barium hydride bromide (001) (P4/nmm) with a lanthanum copper oxysulfide (001) (P4/nmm) overlayer by r2SCAN+rVV10 → work of separation W_sep 0.33 J/m^2
ZrMo2(100) (Fd-3m) with a niobium arsenide (001) (I41md) overlayer by r2SCAN+rVV10 (remark: the work of separation and contact potential missed their lab checks) → work of separation W_sep 3.12 J/m^2, contact potential difference V_CPD 0.46 eV